Computed values

At the PBEsol+DMFT level, B substituting for N in Ba3FeN3 [P63/m] (1 in 12) shows a maximum long-time d-shell magnetic moment in the paramagnetic phase of 1.945 μ_B and a maximum short-time (τ = 0) d-shell moment of 2.374 μ_B. At the DSH level, P substituting for S (site 1 of 2) in Ag2Al2S3Se [C2] (1 in 12) shows a calculated largest Eg near the Fermi energy of 1.616 eV, a calculated HOMO-LUMO gap of 1.379 eV, a total magnetic moment per cell of 1 μ_B and a largest atomic spin magnetic moment of 0.283 μ_B. At the HSE06 hybrid DFT level, a (100) slab of PdBaGe3 (ca. 9 Å thick, outermost palladium exchanged for rhodium) shows an electronic DOS in a window of about ±0.2 eV centered on the Fermi energy of 0.499 states/eV per atom. According to DFT (PBEsol), CoRh2Fe [I-4m2] has a bulk elastic modulus of 223 GPa. According to r²SCAN+D4, I substituting for S (next to 1 Hg and 3 Mg) in MgHgZn2S4 [R3m] (1 in 16) (remark: doubtful) has a total magnetic moment per cell of 0.333 μ_B and a largest atomic spin magnetic moment of 0.033 μ_B. According to PBEsol+DMFT, TiZrN2 [I41/amd] has a maximum long-time d-shell magnetic moment in the paramagnetic phase of 0.143 μ_B, a maximum short-time (τ = 0) d-shell moment of 1.442 μ_B and a quasiparticle mass enhancement of 1.175. At the LAK level, a neutral Al vacancy in Zr2V3Al [R-3m] (24-atom cell) shows an electronic DOS in a window of about ±0.4 eV centered on the Fermi energy of 1.517 states/eV per atom. At the r2SCAN meta-GGA level, the (11-20) surface of Fe2Si [P-3m1] (3.9 Å film) (remark: doubtful) shows a work function of 4.67 eV. According to DD-RSH-CAM, manganese hexafluorotitanate [Fm-3m] has a calculated largest Eg near the Fermi energy of 8.398 eV, a calculated HOMO-LUMO gap of 8.398 eV and a largest atomic spin magnetic moment of 4.569 μ_B. At the PET-OMAD-S (machine-learned potential) level, NbRbCl6 [R-3] shows a bulk elastic modulus of 9 GPa. At the HSE06 hybrid DFT level, Pb6SSe5 [C2/m] shows a formation enthalpy of -0.60 eV/atom. At the SOGGA level, a neutral titanium-on-hafnium antisite (Ti_{Hf}) in Ti5HfN6 [P4/mmm] (periodic cell with 48 atoms) shows an electronic DOS in a window of about ±0.4 eV centered on the Fermi energy of 0.420 states/eV per atom. According to r2SCAN meta-GGA, CoIrTi6(100) surface [I4/mmm] (thickness t = 4.3 Å) has a mean distance to the closest neighbouring atom of 2.508 Å, a film thickness measured between the outermost atomic centers of 2.179 Å and a min. internuclear distance of 2.434 Å. At the DFT (PBEsol) level, a neutral Y vacancy (14-fold site) in Y3Ru2Ni [P4/mmm] (24-atom cell) shows an electronic DOS in a window of about ±0.4 eV centered on the Fermi energy of 0.871 states/eV per atom. At the r²SCAN+D3(BJ) level, Sn2Hf2S3Se5 [P3m1] shows a lattice parameter along the a axis of 3.732 Å and a unit-cell parameter c of 24.42 Å. According to DFT (PBEsol), Ni6MgAs3P [P-6m2] has an average volume per atom of 12.7 A^3/atom. According to HSE06 hybrid DFT, Sn2InSe4(110) surface [I-42d] (thickness t = 10.4 Å) has a calculated band gap of 0.00 eV. According to r²SCAN+rVV10, clinopyroxene FeNaGe2O6(110) surface (thickness t = 13.1 Å) (remark: not the ground state) has an electron affinity of 5.20 eV. According to WC, bismuth substituting for tellurium (Bi_{Te}) (next to 3 Hf) in a sheet of TiHf2Se2Te4 (on 1 of 12 sublattice sites) has a work function of 5.05 eV. According to MACE-MPA-0 (machine-learned potential), the (010) surface of FePdSb4 [P21/c] (9.5 Å film) (remark: doubtful: the cells may differ in a second way, such as a distortion that only some of them made, so their differences needn't come from the stated change) has a surface formation energy of 0.44 J/m2. According to DFT (PBEsol), Cd3Mg2S5(010) surface [Imm2] (thickness t = 10.2 Å) has a surface formation energy of 0.59 J/m2. According to HSE06 hybrid DFT, YbAl2 [Fd-3m] has an electronic DOS in a window of about ±0.4 eV centered on the Fermi energy of 0.446 states/eV per atom. At the r²SCAN-L level, Si substituting for Al in YAlGeO5 [Pbam] (1 in 4) (remark: doubtful: it includes the strain energy of another functional's geometry) shows an energy of substitution of 3.52 eV. According to HSE06 hybrid DFT, Sr2N2Cl [C2/c] has an electronic DOS in a window of about ±0.4 eV centered on the Fermi energy of 0.163 states/eV per atom.